DFT results

HSE06 run on SrWO4, thin film exposing the (010) face, thickness ≈ 12 Å, indices referred to the ordered cell, Se substituted for the outermost O finished: ionisation energy = 6.21 eV